{"compound": "an isolated pair of neutral Ga and Tl atoms", "system": "lowest electronic state found, head-on collision, by centre-of-mass energy", "method": "scalar-relativistic r2SCAN", "remark": "not checked against measurements; lacks spin-orbit coupling, which matters here", "apsis of the collision at 1 eV [Å]": 2.006, "apsis of the collision at 3 eV [Å]": 1.877, "apsis of the collision at 10 eV [Å]": 1.662, "apsis of the collision at 30 eV [Å]": 1.427, "apsis of the collision at 100 eV [Å]": 1.161}
{"compound": "cubic Ta (tantalum)", "space_group": "No. 229", "system": "Au substituting for Ta at the unstable stacking fault for 1/2[1-11] slip on (110)", "method": "DFT-r2SCAN", "remark": "not checked against measurements", "ΔE_seg (site adjacent to the fault plane, nearest position, negative = segregation favored) [eV]": 0.108, "segregation energy at the lowest-energy site near the fault (negative = bound) [eV]": 0.052, "Δγ per 1% of sites (dilute random solution estimate) [mJ/m²]": 13.3}
{"compound": "amorphous InGaZnO4 of low density (5.53 g/cm³)", "system": "O atom (bonded to 1 Ga and 3 Zn at 1.90 to 2.08 Å), defect-free, quenched sample 3", "method": "DFT-r2SCAN", "remark": "such values missed their lab check; a learned potential made the glass", "nuclear quadrupole coupling constant C_Q of ¹⁷O [MHz]": 1.67, "quadrupolar asymmetry": 0.50}
{"compound": "orthorhombic TaRhTe4", "space_group": "No. 31", "system": "r2SCAN-optimized geometry with lattice parameters a < b < c", "method": "r2SCAN with spin–orbit coupling", "remark": "without dispersion, so weakly bound layers or chains may lie too far apart; its Fermi surface is small, so slight doping could change this greatly", "mean Fermi velocity v_F [×10⁵ m/s]": 2.05}
{"compound": "β-silicon nitride", "system": "defect pair of B at the Si position and C at the N position, charge +1, spin 1/2, on the N site with 3 Si at a mean 1.73 Å, about C1 symmetry, nucleus: N with 3 Si at 1.73 to 1.74 Å, 2.77 Å from the atom with the most spin", "method": "DFT-HSE06", "isotropic part of the nitrogen-14 hyperfine tensor [MHz]": 9.43, "¹⁴N dipolar HFCC A_dip (A∥ = A_iso + 2A_dip) [MHz]": 2.35, "e²Qq/h (¹⁴N) [MHz]": -2.20, "η_EFG": 0.14, "Voronoi spin population of the atom [electrons]": 0.042, "site-projected net spin of s character (PAW sphere) [electrons]": 0.004}
{"compound": "amorphous In-Ga-Zn oxide (In:Ga:Zn = 1:3:6)", "system": "Zn atom (bonded to 4 O; 2.60 Å from the defect) at an O vacancy holding two H (charge +2; as one H on metal and a hydroxyl; the missing O was bonded to 1 Ga and 3 Zn; nearest metals Ga at 1.7 Å, Zn at 2.0 Å, Zn at 2.1 Å, Zn at 2.4 Å and Ga at 3.3 Å)", "method": "DFT-r2SCAN", "remark": "such values missed their lab check; a learned potential made the glass; includes a lasting rearrangement of the glass", "⁶⁷Zn NMR quadrupolar coupling parameter C_Q [MHz]": 17.4, "quadrupolar asymmetry": 0.26}
{"compound": "diamond cubic silicon", "system": "Pt interstitial defect, minimum-energy configuration at every charge state", "method": "DFT-r2SCAN", "lowest diagonal component of the elastic dipole tensor in its principal axes, for charge state +1 and a Fermi level at the valence band edge (positive if it swells the crystal) [eV]": 6.1, "intermediate principal value of the force dipole tensor (elastic dipole, positive for dilation of the crystal) in the +1 charge state, E_F at the valence band top [eV]": 9.5, "largest principal elastic dipole component, q = +1, Fermi level referenced to and set at the VBM (positive sign for lattice dilation) [eV]": 11.6}
{"compound": "the reaction AlHCl2* → AlCl2* + H* on Al/Co-terminated CoAl(110)", "method": "harmonic transition-state theory on optB88-vdW//rev-vdW-DF2", "remark": "the same calculation in rev-vdW-DF2 missed its lab check on barriers", "log10 k_b (s⁻¹ per site, unit coverages) at 300 °C": 12.1, "reactive sticking coefficient at 300 °C (log10)": 0.0}
{"compound": "a Si vacancy near the interface of SiO2 on Si(001) under 1.5% biaxial tension", "system": "2.1 Å into the Si from interface 1, at a site bonded to 4 Si", "method": "DFT-HSE06", "remark": "one site in one model; the defect moves or rebonds away from this site", "integrated spin density in charge state 0 [μB]": 0.00, "d_min(Si–Si) across the vacancy, q = 0 [Å]": 2.41}
{"compound": "clean (2×2)-reconstructed AlN(000-1) with aluminum adatoms", "system": "reaction SiH4(g) → SiH3* + H* (dissociative adsorption; SiH3 goes to the Al adatom and H to the N rest atom) at an adatom and the nearest rest atom (bare Al and bare N), 1.00 nm² surface cell", "method": "transition-state theory on r2SCAN+rVV10", "remark": "this method missed its lab check on barriers; a lower path may exist", "log₁₀ of the first-order rate constant for reaction from the adsorbed state, in s⁻¹, at 1100 °C": 12.2, "log₁₀ of the first-order rate constant for reaction from the adsorbed state, in s⁻¹, at 1350 °C": 12.3, "log₁₀ of the first-order rate constant for reaction from the adsorbed state, in s⁻¹, at 1600 °C": 12.3}
{"compound": "pristine NiSi(010) in the Pnma setting with b as the smallest lattice parameter", "system": "O atom (bonded to Ru, and to Si of the surface; one of 3 alike) of intact adsorbed RuO4, 0.89 nm⁻² coverage", "method": "RPBE ΔSCF on r2SCAN+rVV10 geometries", "remark": "not checked against measurements; the thin slab distorts; the surface is metastable, as it has a lower form; partly dissociated, with a bond stretched by over 18%; at best metastable, as a reacted form is lower", "ΔBE(O 1s) vs. O bonded to Ru in RuO4(g) (adsorbate-free surface work function Φ added) [eV]": -5.27}
{"compound": "the gas-phase ion-pair formation e⁻ + AlCl(SMe) → AlCl⁺ + SMe⁻ + e⁻", "method": "PBE0-D3(BJ)//ωB97X-D3(BJ)", "remark": "not checked against measurements", "minimum energy thermochemically required for the reaction at 0 K [eV]": 9.33}
{"compound": "OH-terminated amorphous SiO2 (4.1 OH nm⁻²)", "system": "tetrakis(dimethylamido)hafnium adsorbed on a full inhibitor layer of trimethoxy(propyl)silane (bound by Si(nPr)(OMe)3 + H* → SiC5H13O2* + CH4O; 2.8 per nm²), less one molecule per cell,, 1.45 nm² supercell", "method": "HSE06-D3(BJ)//r2SCAN+rVV10", "remark": "not checked against measurements; one patch of a glass that a learned potential made; the slab has a lower form", "ΔE_ads for the molecularly adsorbed state (negative = stable) [eV]": -0.87}
{"compound": "BH3* on B-precovered Rh(111), 23.8 B nm⁻²", "system": "surface cell area 1.01 nm²", "method": "rev-vdW-DF2", "remark": "the surface itself rearranges; the layer rearranges into a lower form than its reference; an adsorbed state may be short-lived; the layer has a lower arrangement that the search missed", "shortest B-B bond length at the adsorbate/surface interface [Å]": 1.76, "minimum bond length from adsorbed-species hydrogen to surface boron [Å]": 1.32, "longest B–H bond in the adsorbed species [Å]": 1.34}
{"compound": "zinc-blende GaAs", "space_group": "F-43m", "system": "Pd on Ga's site", "method": "DFT-HSE06", "d_min(Pd–As), q = +1 [Å]": 2.39, "off-centre displacement of the Pd atom at charge +1 [Å]": 0.21, "d_min(Pd–As), q = 0 [Å]": 2.42, "off-centre displacement of the Pd atom at charge 0 [Å]": 0.10, "d_min(Pd–As), q = -1 [Å]": 2.39, "off-centre displacement of the Pd atom at charge -1 [Å]": 0.01}
{"compound": "the reaction MoO2Cl2* + AlH3* → AlH3Cl* + MoO2Cl* on Mo(110)", "method": "harmonic transition-state theory on r2SCAN+rVV10//rev-vdW-DF2", "remark": "the same calculation in rev-vdW-DF2 missed its lab check on barriers; a bond is so stretched that an adsorbate may be little more than its pieces; only an estimate, as no saddle converged", "log10 k_b (s⁻¹ per site, unit coverages) at 300 °C": -2.0}
{"compound": "bare Mo(110) surface relative to amorphous SiO2 with 4.1 OH nm⁻²", "system": "initial uptake of tricarbonyl(trimethylenemethane)ruthenium after the inhibitor acetylacetone (enol) (100 Pa; a layer with a one-molecule gap in each cell wherever it stays), precursor partial pressure 10 Pa", "method": "transition-state theory on optB88-vdW//r2SCAN+rVV10 (no better than guessing on published processes)", "remark": "r2SCAN+rVV10 missed its lab check on sticking probabilities; first steps on ideal surfaces, not a film's selectivity; one patch of a glass that a learned potential made; the limits are for a further step that takes 1 s or no time; the reference surface relaxed to a lower form; the slab has a lower form; this approach missed its lab check on selectivity; uptake on Mo(110) is rough", "lower bound on the base-10 logarithm of the uptake rate on Mo(110) relative to SiO2 at 250 °C": -3.1, "lower bound on the base-10 logarithm of the uptake rate on Mo(110) relative to SiO2 at 350 °C": -2.8, "upper limit of log10(R_Mo(110)/R_SiO2) for uptake at 250 °C": -0.8, "upper limit of log10(R_Mo(110)/R_SiO2) for uptake at 350 °C": 1.1}
{"compound": "reaction cod* → cyclo[CCH2CH2CHCHCH2CH2CH]* + H* on Ir(211)", "system": "cod: 1,5-cyclooctadiene", "method": "rev-vdW-DF2", "remark": "not checked against measurements", "energy of reaction with all species adsorbed separately [eV]": -0.42}
{"compound": "cubic C (carbon)", "space_group": "No. 227", "system": "Se substitutional, zero net charge", "method": "HSE06 (partly with r2SCAN force constants) + T-matrix and Boltzmann transport", "remark": "the same calculation in r2SCAN missed its lab check; from a small supercell, whose images affect the defect strongly; rough, as an atom is too loosely held to be harmonic; rough, as it relaxed to another structure than r2SCAN's; that move may be an artifact of one k-point; rough, as its distortion may be an artifact of one k-point", "defect concentration for a 10% reduction in lattice thermal conductivity at 300 K [per cm³]": 6.4e+17, "defect concentration for a 50% reduction in lattice thermal conductivity at 300 K [per cm³]": 8e+18}
{"compound": "barium-doped ZrO2 in the polar Pca2_1 phase, Ba on 3.12% of cation sites with compensating V_O on 1.56% of O sites", "system": "coherently strained (001) film, -3% biaxial, disorder represented by one Zr31BaO63 quasirandom cell, single ferroelectric domain, 1-axis long, 3-axis parallel to the fluorite-referenced polarization", "method": "DFT-PBEsol", "remark": "not checked against measurements; functionals disagree widely", "stress-form piezoelectric constant (e33) [C/m²]": -0.66}
{"compound": "single Cu atom adsorbed on the Co(0001) surface at 1/4 ML N coverage", "method": "r2SCAN+rVV10", "remark": "this method missed its lab check on metal adatoms; the added element's arrangement is assumed", "ΔE_ads from the free atom (negative = exothermic) [eV]": -3.254}
{"compound": "bare Ru(0001) versus methylated amorphous SiO2 (a model of SiOCH), with 2.8 Si-CH3 and 1.4 OH per nm²", "system": "initial uptake of RuO4 after the inhibitor butyl(dimethylamino)dimethylsilane (100 Pa; a full layer wherever it stays), precursor at 10 Pa", "method": "transition-state theory on optB88-vdW//r2SCAN+rVV10 (no better than guessing on published processes)", "remark": "r2SCAN+rVV10 missed its lab check on sticking probabilities; first steps on ideal surfaces, not a film's selectivity; one patch of a glass that a learned potential made; the slab may have a lower form; this approach missed its lab check on selectivity; uptake on Ru(0001) may be too high; uptake on SiOCH may be too low", "log10 of the uptake rate ratio of Ru(0001) to SiOCH at 150 °C": 8.9, "log10 of the uptake rate ratio of Ru(0001) to SiOCH at 250 °C": 7.9}
{"compound": "wurtzite CoO(0001) with 5.7 bridging OH per nm² (a model of cobalt's native oxide)", "system": "reaction [C2H3O2]* + MoO2Cl2 → Cl* + [C2H3O2]MoO2Cl* at a full inhibitor layer of acetic acid (bound by AcOH + OH* → C2H3O2* + H2O; 5.7 per nm²), 1.40 nm² cell, gas at 10 Pa", "method": "transition-state theory on r2SCAN+rVV10", "remark": "not checked against measurements; from a constrained structure, not a true saddle; in the adsorbed product the ligand only bridges to the surface; with estimated vibrations", "log10 of the back-reaction rate constant in s⁻¹ at 400 °C": 10.1}
{"compound": "a parallel bilayer of H-MoTe2 in AbA BcB stacking", "system": "under a vertical pressure of 8 GPa, sites lettered from the bottom, anions in capitals", "method": "DFT (LDA)", "remark": "not checked against measurements", "energy of the valence band top measured from the vacuum level above [eV]": -4.367, "conduction band minimum relative to the top vacuum level [eV]": -4.174}